Calculated properties

compound  case  functional  remark  C 1s core ionization energy (relative to the vacuum level of the surface with no adsorbate, calibrated using one experimental peak) [eV]
OH-terminated m-ZrO2(-111) (4.5 bridging OH nm⁻²)  C atom (in C10H10ClHf; bonded to H, 2 C and Hf; one of 10 alike) of reacted HfCp2Cl2 (split into C10H10ClHf (on O) and Cl (on Zr)), adsorbed at a surface density of 0.75 × 10¹⁴ per cm²  HSE06 ΔSCF on r2SCAN+rVV10 geometries  its lab check passed, but had no case like this; other products may be lower  290.04